DFT results

When trigonal K2PdC2 (space group P-3m1) is calculated with r²SCAN, the atomic volume is 23.8 Å^3/atom.
When FrK3S2 (space group Pmc21) is calculated with r2SCAN+rVV10 shifted to the HSE06 gap, the refractive index n along [100] at λ = 589 nm is 1.96, the refractive index for 589 nm light polarised parallel to the b-axis is 1.98 and the index of refraction for c-polarized light (589 nm) is 1.98.
When tetragonal NiRhAu2 (space group P4mm) is calculated with r²SCAN, the L* (CIELAB colour) is 87, the a* (CIELAB colour) is -2, the CIE b* is 6 and the colour coordinate C* (CIELAB) is 6.
When cubic K3VTe4 (space group I-43m) is calculated with r2SCAN+rVV10, the conduction-band effective mass is 1.10 m₀.
We ran r²SCAN on tetragonal TiTaMoAl (space group P4mm) and found that its DOS(EF) (with SOC) is 0.49 per eV per atom.
We ran r²SCAN on MnZn2 (space group I41/amd) and found that its reflectance at 450 nm is 57 %, its reflectance at 550 nm is 61 %, its reflectance at 633 nm is 64 % and its reflectance at 650 nm is 64 %.
When tetragonal ZrTiSn (space group I4/mmm) is calculated with r²SCAN, the electronic DOS at the Fermi energy is 0.53 per eV per atom.
When monoclinic GeAsP (space group P2_1) is calculated with HSE, the calculated Eg is 1.45 eV.
We ran r2SCAN+rVV10 on monoclinic LiSH·H2O (space group C2/m) and found that its compression modulus is 23 GPa.
We ran r²SCAN on rhombohedral KLi6BiO6 (space group R-3m) and found that its occupation n_3p per K atom is 6.0, its occupied K 3p band centre relative to the VBM is -12.69 eV, its occupation n_6s per Bi atom is 1.0, its occupied Bi 6s band centre relative to the VBM is -8.12 eV, its occupation n_6p per Bi atom is 1.2 and its occupied Bi 6p band centre relative to the VBM is -3.44 eV.
We ran HSE on monophosphate tungsten bronze W7O17(PO4)2 and found that its calculated Eg is 0.00 eV.
We ran r²SCAN on La3Au7Ge4 (space group C2/m) and found that its occupation n_4s per Ge atom is 1.5, its occupied Ge 4s band centre relative to EF is -8.64 eV, its occupation n_4p per Ge atom is 3.0 and its occupied Ge 4p band centre relative to EF is -3.09 eV.
When tetragonal MgZrIn6 (space group P4/mmm) is calculated with r²SCAN, the ε′(633 nm) is -18 and the ε2 at 633 nm is 29.
We ran r²SCAN on rhombohedral Li8IrO6 (space group R-3) and found that its mean atoms-in-molecules (AIM) charge on Li is 0.88 e, its mean atoms-in-molecules (AIM) charge on Ir is 1.61 e and its mean atoms-in-molecules (AIM) charge on O is -1.44 e.
When trigonal Nb3SeBr6Cl (space group P3m1) is calculated with r2SCAN+rVV10, the electric field gradient Vzz at Nb is -9.21 ×10²¹ V/m², the η of the EFG at Nb is 0.01, the magnitude of CQ(Nb) is 71.3 MHz, the highest pure quadrupole resonance frequency of niobium is 11.9 MHz, the electric field gradient Vzz at Se is -2.12 ×10²¹ V/m² and the η of the EFG at Se is 0.00.
We ran r2SCAN+rVV10 on orthorhombic In4SeS3 (space group Pmn2_1) (remark: elastically unstable) and found that its calculated density is 4.36 g/cm³.
When orthorhombic Fe3OF5 (space group Cmmm) is calculated with r2SCAN+U, the electron effective mass along c is 25 m₀ and the me* along a is 36 m₀.
We ran r2SCAN+U on tetragonal Ba2CeUO6 (space group I4/m) and found that its conduction-band effective mass is 2.40 m₀.
We ran r²SCAN on tetragonal Rh5Zn (space group P4/mmm) and found that its nearest-neighbour Rh–Zn distance is 2.65 Å and its shortest Rh–Rh distance is 2.67 Å.
When Ba3Ca4Sn4 (space group Immm) is calculated with r²SCAN, the first-order pressure coefficient of the electronic gap is -18.4 meV/GPa, the calculated ∂Eg/∂(ln V) is 0.56 eV, the calculated slope of the minimum direct gap vs. ln(V/V0) is -0.40 eV and the B is 30.4 GPa.
When cubic SrCaAgZn (space group F-43m) is calculated with r²SCAN, the formation energy from the elements is -0.20 eV per atom.
When tetragonal MgNbNi6 (space group P4/mmm) is calculated with r²SCAN, the local magnetic moment on Nb is -0.05 Bohr magnetons.
We ran r2SCAN+U on monoclinic Li3Ni2SbO6 (space group C2/m) and found that its first-order pressure coefficient of the electronic gap is 28.5 meV/GPa, its calculated ∂Eg/∂(ln V) is -3.38 eV, its calculated slope of the minimum direct gap vs. ln(V/V0) is -3.48 eV, its normalized volume derivative of the magnetic moment, (V/M)(dM/dV) is 0.00 and its B is 119 GPa.
When monoclinic Y2IrSn (space group P2_1/m) is calculated with r²SCAN, the worst-axis resistivity scaling figure of merit ρ0 × λ is 59.0 ×10⁻¹⁶ Ω m².